Formula & Symmetry & System & Functional & Remark & Result & observed \\
\hline
Fe1 Ni4 Pd1 & No. 12 & (100) slab, 3.8 Å film & HSE & - & calculated VBM–CBM gap 0.0 eV & - \\
NbWCo6 & P-6m2 & neutral C interstitial, 24-atom cell & GGA-PBEsol & - & average DOS within approximately ±0.4 eV of the Fermi level 0.793 states/eV per atom; spin polarization around the Fermi energy -7.06 %; total spin moment per cell 3.827 μ_B; highest spin moment of any atom 0.303 μ_B & - \\
Cl6 Cu2 Sn1 & No. 146 & two-dimensional crystal, 2 layers & rVV10 & - & hole effective mass (harmonic mean over directions) 1.574 m0 & - \\
Cl1 Hf1 Se2 Tl1 & No. 11 & - & GGA-PBEsol & doubtful & electron effective mass 0.65 m0 & - \\
Ta2CSb2 & R-3m & sheet, 1 layer & r2SCAN+D3(BJ) & - & average nearest-neighbor distance ⟨dNN⟩ 2.500 angstrom; distance between the outermost atomic planes 6.910 angstrom; a 3.229 angstrom & - \\
Cu3 Pd3 Sn2 & No. 47 & - & PBEsol+DMFT & - & largest long-lived d-shell local moment in the paramagnetic state 0.014 μ_B; maximum equal-time d-shell moment 0.641 μ_B; effective mass enhancement 1.006 & - \\
Y3Rh3In2 & P63/mcm & Sn substituting for In, 1 in 8 & r²SCAN & - & energy of substitution -0.1 eV & - \\
In3GaP2Sb2 & R3m & - & PET-MAD-S 1.6 (machine-learned potential) & - & volume per atom 29 A^3/atom & - \\
ordered Mg₀.₅Hg₀.₅GeAs₂ & No. 5 & - & GGA-PBEsol & - & volume per atom 25 A^3/atom & - \\
Ge5 Ni2 Pt3 Ti5 & No. 5 & Ga substituting for Ge (site 1 of 3), 1 in 10 & r2SCAN+SOC & doubtful: it includes the strain energy of another functional's geometry & energy of substitution 0.7 eV & - \\
ordered PtSe₀.₂₅S₁.₂₅Te₀.₅ & No. 1 & - & rVV10 & - & volume per atom 21 A^3/atom & - \\
silver tetracyanoborate (AgBC₄N₄) & No. 215 & Al substituting for B, 1 in 4 & LDA & - & calculated largest spacing between adjacent energy levels near the Fermi level 3.972 eV; calculated E_gap (HOMO-LUMO) 3.972 eV & - \\
Al1 Hf1 Zr1 & No. 194 & - & HSE & - & formation energy from the elements -0.3 eV/atom & - \\
ZnTa2O6 & Imm2 & (100) surface, 5.6 Å film & GGA-PBEsol & - & calculated smallest direct gap 3.742 eV & bulk ZnTa2O6 (Pbcn): band gap 4.36 eV \\
Co9 Mo1 Ta2 & No. 164 & (0001) slab, 6.2 Å film & HSE & doubtful & vacuum work function 5.0 eV & - \\
B1 Mg2 Pd2 Pt4 & - & (101)-oriented slab, about 9 Å thick ({111} on the underlying cubic axes), with Ag for the outermost Mg & BEEF-vdW & - & vacuum work function 5.3 eV & - \\
VMn3Te8 & R-3m & - & HSE & - & highest spin moment of any atom 3.913 μ_B & - \\
In1 Na3 O8 P2 & No. 12 & Se substituting for O (site 3 of 3), 1 in 24 & r²SCAN & - & calculated largest spacing between adjacent energy levels near the Fermi level 3.647 eV; calculated E_gap (HOMO-LUMO) 3.647 eV & - \\
Al3 Ir1 Nb2 & - & (101̄0)-oriented slab, about 9 Å thick (on the ordered crystal's own axes), with Co for the outermost Al & r²SCAN & doubtful: the cell isn't fully relaxed & vacuum work function 4.1 eV & - \\
ordered W₀.₅Mo₀.₅AlN₂ & No. 156 & (112̄0) slab, 6.0 Å film & TASK & - & E_vac − E_CBM 2.9 eV & - \\
In2 Ir2 Sr1 & No. 139 & (100) slab, 9.0 Å film & r²SCAN & doubtful & average DOS within approximately ±0.2 eV of the Fermi level 0.451 states/eV per atom & - \\
SrCa3Au4 & P4/mmm & neutral Ca vacancy (site 1 of 3), 32-atom cell, from the pure elements & r²SCAN & - & energy of formation 2.0 eV & - \\
Ga3 Sr2 & No. 63 & (001) slab, 10.8 Å film & r2SCAN+D3(BJ) & - & vacuum work function 3.2 eV & - \\
Cu1 Ga1 Ir1 Pd1 & No. 216 & (110) slab, 4.2 Å film & r2SCAN+SOC & - & average DOS within approximately ±0.2 eV of the Fermi level 0.735 states/eV per atom & - \\